Calculated properties

H2O5S (space group Pbca, no. 61); r2SCAN+rVV10; electron effective mass along the a axis 0.80 mₑ; m_e* along b 21 mₑ; conduction-band effective mass along c 24 mₑ
TbPO4 (space group I41/amd); r2SCAN meta-GGA; ab-plane effective electron mass 1.5 mₑ; conduction-band effective mass along c 2.0 mₑ
CMnNaO7P (space group P2_1, no. 4); r2SCAN+U; m_e* along b 0.87 mₑ; electron effective mass along the a axis 39 mₑ
CaLi2Se4Si (space group I-42m, no. 121); r2SCAN meta-GGA; ab-plane effective electron mass 0.45 mₑ; conduction-band effective mass along c 0.38 mₑ